PET-OMat-S (machine-learned potential) predicts that MgBeGe2P4 [#82] has a shear modulus (Hill average) of 42.12 GPa, a Young's modulus (Hill average) of 105.5 GPa, an elastic constant C11 of 109.3 GPa, an elastic constant C12 of 51.31 GPa, an elastic constant C13 of 51.81 GPa and an elastic constant C33 of 112.7 GPa.
PET-OMAD-S (machine-learned potential) predicts that CuRu2PtZn [#15] has a shear modulus (Hill average) of 86.16 GPa, a Young's modulus (Hill average) of 229.2 GPa, a highest zone-centre vibration of the computed cell of 252.9 cm⁻¹, an energy of mixing from Cu3PtZn and Ru3PtZn in the C2/c structure of 105.1 meV/atom, a Poisson's ratio (Hill average) of 0.330 and a longitudinal speed of sound in a polycrystal of 5.092 km/s.
PET-MAD-S 1.6 (machine-learned potential) predicts that Nb3W2Mo4 [#164] has a shear modulus (Hill average) of 79.45 GPa, a Young's modulus (Hill average) of 206.5 GPa, an elastic constant C11 of 278.1 GPa, an elastic constant C12 of 119.6 GPa, an elastic constant C13 of 119.1 GPa and an elastic constant C33 of 275.0 GPa.
MACE-MPA-0 (machine-learned potential) predicts that Sc4HfNi5 [#123] has a shear modulus (Hill average) of 45.72 GPa, a Young's modulus (Hill average) of 120.4 GPa, an elastic constant C11 of 182.3 GPa, an elastic constant C12 of 75.49 GPa, an elastic constant C13 of 73.27 GPa and an elastic constant C33 of 175.9 GPa.
EAM (force field) gives TiCu2Ag6 [#71] a shear modulus (Hill average) of 36.74 GPa, a Young's modulus (Hill average) of 99.60 GPa, a highest zone-centre vibration of the computed cell of 231.1 cm⁻¹, an energy of mixing from TiCu8 and TiAg8 in the I4/mmm structure of 30.43 meV/atom, a Poisson's ratio (Hill average) of 0.355 and a longitudinal speed of sound in a polycrystal of 4.186 km/s.
MACE-MPA-0 (machine-learned potential) gives Y3WHf3N8 [#166] a shear modulus (Hill average) of 121.2 GPa, a Young's modulus (Hill average) of 302.0 GPa, an elastic constant C11 of 360.5 GPa, an elastic constant C12 of 118.4 GPa, an elastic constant C13 of 114.4 GPa and an elastic constant C33 of 368.4 GPa.
PET-MAD-S 1.6 (machine-learned potential) gives Al4NP3 [Cm] a shear modulus (Hill average) of 60.34 GPa, a Young's modulus (Hill average) of 150.4 GPa, a Poisson's ratio (Hill average) of 0.246 and a Vickers hardness (empirical estimate) of 9.112 GPa.
rev-vdW-DF2 predicts that 3R-tungsten disulfide [#160] has a shear modulus (Hill average) of 42.36 GPa, a Young's modulus (Hill average) of 102.7 GPa, an elastic constant C11 of 244.6 GPa, an elastic constant C12 of 54.71 GPa, an elastic constant C13 of 13.92 GPa and an elastic constant C33 of 47.38 GPa. In experiments on WS2 (P63/mmc), the Young's modulus is 302.4 GPa (monolayer).
PET-OMat-S (machine-learned potential) predicts that Zr6Co6Li2Ni [#71] has a shear modulus (Hill average) of 26.36 GPa, a Young's modulus (Hill average) of 73.61 GPa, a highest zone-centre vibration of the computed cell of 509.8 cm⁻¹, an energy of mixing from Zr2Co2Li and Zr2Co2Ni in the Immm structure of -0.470 meV/atom, a Poisson's ratio (Hill average) of 0.396 and a longitudinal speed of sound in a polycrystal of 4.696 km/s.
PET-MAD-S 1.6+D3(BJ) (machine-learned potential) gives La2SeF2Cl2 [#166] a shear modulus (Hill average) of 25.68 GPa, a Young's modulus (Hill average) of 65.48 GPa, an elastic constant C11 of 127.1 GPa, an elastic constant C12 of 61.87 GPa, an elastic constant C13 of 21.11 GPa and an elastic constant C33 of 47.25 GPa.
DFT-r2SCAN gives MoRu5Co [#156] (remark: doubtful) a shear modulus (Hill average) of 146.2 GPa, a Young's modulus (Hill average) of 376.0 GPa, an elastic constant C11 of 495.8 GPa, an elastic constant C12 of 215.4 GPa, an elastic constant C13 of 171.4 GPa and an elastic constant C33 of 528.8 GPa.
MACE-MPA-0 (machine-learned potential) predicts that MoSiGe [#153] has a shear modulus (Hill average) of 125.5 GPa, a Young's modulus (Hill average) of 313.4 GPa, a highest zone-centre vibration of the computed cell of 321.8 cm⁻¹, an energy of mixing from MoSi2 and MoGe2 in the P6222 structure of 31.07 meV/atom, a Poisson's ratio (Hill average) of 0.249 and a longitudinal speed of sound in a polycrystal of 7.045 km/s.